cubic BaSe(100)/cubic ZrO2(110) interface
functional: r2SCAN+rVV10 with HSE06 band edges
valence band offset of BaSe with respect to ZrO2: 1.97 eV
conduction band offset of BaSe with respect to ZrO2: -0.362 eV

tetragonal ZnSnAs2(110)/tetragonal CuInSe2(110) interface
functional: r2SCAN+rVV10 with HSE06 band edges
valence band offset of ZnSnAs2 with respect to CuInSe2: 0.368 eV
conduction band offset of ZnSnAs2 with respect to CuInSe2: 0.270 eV

hexagonal BeO(10-10)/monoclinic VS4(11-1) interface
functional: r2SCAN+rVV10 with HSE06 band edges
valence band offset of BeO with respect to VS4: -2.91 eV
conduction band offset of BeO with respect to VS4: 5.12 eV

P21 HfZrO4(102) [ferroelectric hafnia (210)] on P-6c2 BaTiSi3O9(11-20)
functional: r2SCAN+rVV10 with HSE06 band edges
valence band offset of HfZrO4 with respect to BaTiSi3O9: 1.29 eV
conduction band offset of HfZrO4 with respect to BaTiSi3O9: 1.94 eV